Simulation summary

## AlTaTiN (P6̄m2), (112̄0) surface plane, 6.0 Å film
r2SCAN+SOC results
remark: doubtful: it includes the strain energy of another functional's geometry
surface energy: 2.4 J/m²

## TiNb₂HfO₈ (Imm2), (100) surface plane, 10.1 Å film
SCAN+rVV10 results
remark: doubtful: it includes the strain energy of another functional's geometry
surface energy: 1.1 J/m²

## Nb4Ru5Ni (C2/m), (100) surface, 13.4 Å film
DFT (LDA) results
remark: doubtful: it includes the strain energy of another functional's geometry
surface energy: 3.2 J/m²

## TaVMoC2 (R3m), (11-20) surface, 4.5 Å film
DFT-PBEsol results
surface energy: 3.4 J/m²

## BiCuCa (P6̄2m), (101̄0) surface plane, 6.2 Å film
r2SCAN+D3(BJ)-ATM results
surface energy: 1.0 J/m²

## marcasite-type NiSe₂ (Pnnm), (100) surface plane, 12.1 Å film
r2SCAN+rVV10 results
surface energy: 0.9 J/m²

## V₂La₃N₆ (I4/mmm), (101) surface plane, 11.4 Å film
DFT-HSE06 results
remark: doubtful: it includes the strain energy of another functional's geometry
surface energy: 1.2 J/m²

## RhAl4Ge (I41/amd), (110) surface, 8.4 Å film
MACE-MPA-0 (machine-learned potential) results
surface energy: 1.1 J/m²

## Pt₈Ir (I4/mmm), (001) surface plane, 5.8 Å film
DFT-HSE06 results
remark: doubtful: it includes the strain energy of another functional's geometry
surface energy: 2.1 J/m²

## GaAg₂Ca (R3̄m), (101̄0) surface plane, 5.2 Å film
HISS results
remark: doubtful: it includes the strain energy of another functional's geometry
surface energy: 0.7 J/m²

## GaNa₄I₅ (C2/m), (100) surface plane, 13.1 Å film
MS1 results
remark: doubtful: it includes the strain energy of another functional's geometry
surface energy: 0.3 J/m²

## ZrTaSi (P4/nmm), (100) surface, 5.7 Å film
DFT-HSE06 results
remark: doubtful: it includes the strain energy of another functional's geometry
surface energy: 2.6 J/m²